DFT results

Within r2SCAN meta-GGA, Ta substituting for Cu at the (211) twin boundary in θ-CuAl2 (1.36 solute atoms per nm²) (remark: may include another fault beside the boundary; a lower, rearranged form isn't counted) is found to have a shortest Ta-Cu contact of 2.51 Å, a shortest Ta-Al contact of 2.58 Å and a Δδn (normal expansion, relative to clean GB) of 0.06 Å.